With HSE12, we obtain for TiPbO3 in P2_1/m, monoclinic a theoretical bandgap of 3.57 eV.
Calculations on a (100) slab of GaCu2Pt5 in Pbam, orthorhombic (5.4 Å film) with BEEF-vdW yield a theoretical bandgap of 0.00 eV.
With HSE, we obtain for a (010) slab of Tl3Cs2Cl5 in C2/m, monoclinic (4.6 Å film) a theoretical bandgap of 4.80 eV.
Calculations on the (110) surface of ScSeS in C2/m (14.5 Å film) with r2SCAN+SOC yield a theoretical bandgap of 0.92 eV.
Calculations on a (001) slab of AgYSi in Pnma, orthorhombic (11.9 Å film) with r²SCAN yield a theoretical bandgap of 0.00 eV.
With HSE, we obtain for a (10-10) film of Ti4Ir3 (about 13 Å thick, with Hf for the outermost Ti) a theoretical bandgap of 0.00 eV.
With HSE, we obtain for a film with its surfaces parallel to the (001) planes of GaHg2CsSe4 (about 9 Å thick (on the ordered crystal's own axes), with Zn for the outermost Hg) a theoretical bandgap of 2.70 eV.
With HSE, we obtain for a (100) slab of WZn2MgN4 in I-42m, tetragonal (4.7 Å film) a theoretical bandgap of 1.10 eV.
Calculations on a (10-10) slab of AlGeO3 in P-31m, trigonal (4.2 Å film) with vdW-DF yield a theoretical bandgap of 2.85 eV.
With PBEsol+DMFT, we obtain for Mn4Co8Al2SnSi in C2/m a theoretical bandgap of 0.00 eV.
With GGA-PBEsol, we obtain for the (101) surface of Rb4SSe in P4/mmm (4.5 Å film) a theoretical bandgap of 1.74 eV.
Calculations on a (100) slab of FeBaP in P4/nmm, tetragonal (11.4 Å film) with HSE yield a theoretical bandgap of 0.00 eV.
With PBEsol+DMFT, we obtain for Co in R-3m, rhombohedral a theoretical bandgap of 0.00 eV. Experiment gives Co (P63/mmc) a band gap of 0 eV (a metal, no gap).
Calculations on a (100) slab of InSc2N3 in P4/nmm, tetragonal (8.0 Å film) with HSE yield a theoretical bandgap of 0.39 eV.
Calculations on Pd3Ta in P6_3/mmc, hexagonal with PBEsol+DMFT yield a theoretical bandgap of 0.00 eV.
Calculations on the (010) surface of LaRh6In5 in Cmmm (20.4 Å film) with HISS yield a theoretical bandgap of 0.00 eV.
Calculations on ZnSrLiF6 in P312, trigonal with HSE12s yield a theoretical bandgap of 0.00 eV.
With PBEsol+DMFT, we obtain for the (100) surface of Ti2PdSi2 in P4/mbm (6.2 Å film) a theoretical bandgap of 0.00 eV.
Calculations on a (100) film of BaZnTiSe4 (about 12 Å thick (on the ordered crystal's own axes), with Te for the outermost Se) with HISS yield a theoretical bandgap of 2.55 eV.
Calculations on a (110) slab of CuMo in P4/mmm, tetragonal (3.6 Å film) with r²SCAN yield a theoretical bandgap of 0.00 eV.
Calculations on PbKF2Br in Cmcm, orthorhombic with HSE yield a theoretical bandgap of 5.12 eV.
Calculations on a (11-20) slab of AlCu6Co in R-3m, rhombohedral (6.0 Å film) with HSE yield a theoretical bandgap of 0.00 eV.
Calculations on a (11-20) slab of AuBaO2 in P6_3/mmc, hexagonal (4.2 Å film) with r2SCAN+D3(BJ) (remark: doubtful: a missing or small moment may come from starting with too little spin, or none) yield a theoretical bandgap of 0.00 eV.
With BLYP, we obtain for Co4WV3Ge4 in Pm, monoclinic a theoretical bandgap of 0.00 eV.